Task: estimate the r2SCAN result for Au₃CsCu₂ (P6/mmm, no. 191).
Answer: shear modulus 19 GPa and elastic modulus 53 GPa

Q: What does r2SCAN+rVV10 give for a (211)-oriented NiSeSn surface (P2₁3, no. 198) (nonmagnetic calculation)?
A: The specific surface energy is 1.02 J m-2.

Q: What does r2SCAN give for O₃Sc₄ (Pm-3m, no. 221)?
A: The formation energy per atom is -2.66 eV per atom.

Task: estimate the Boltzmann equation in PET-MAD, on a structure that the potential relaxed and DFT didn't result for IMoS (F-43m, no. 216) (temperature: 300).
Answer: relative coherence contribution to the lattice thermal conductivity at 300 K (BTE, machine-learned potential) 2.67 %, four-phonon scattering fraction for heat-carrying phonons at 300 K (BTE, MLIP) 4.6 %, phonon mean free path at 50% cumulative lattice thermal conductivity at 300 K (BTE, machine-learning potential) 44.0 nm, lattice contribution to the a-axis thermal conductivity at 300 K (MLFF + BTE) 3.49 W/(m·K), lattice thermal conductivity along the b axis at 300 K from the Boltzmann transport equation with a machine-learning potential 3.49 W/(m·K) and c-axis phonon thermal conductivity κ_ph at T = 300 K (Boltzmann transport equation, MLFF) 3.49 W/(m·K)

Task: estimate the r2SCAN result for Cd₄Pr₂Ru (P4/nmm, no. 129) (remark: only rough, in a semimetal).
Answer: second-highest principal plasma energy divided by the highest 1

Task: estimate the r2SCAN result for AsN₃Zn₂ (Imm2, no. 44).
Answer: formation energy per atom -0.06 eV per atom

Q: What does r2SCAN+rVV10 give for B₂CTh (Cmmm, no. 65)?
A: The density ρ is 8.78 g/cm³, the energy relative to the most stable decomposition products is 77 meV per atom, the E_coh per atom is 7.16 eV per atom and the N(E_F) is 0.26 per eV per atom.

Task: estimate the PBEsol result for a (001)-oriented B₄BeCr₃Si surface (Imm2, no. 44) (nonmagnetic calculation).
Answer: specific surface energy 2.61 J m-2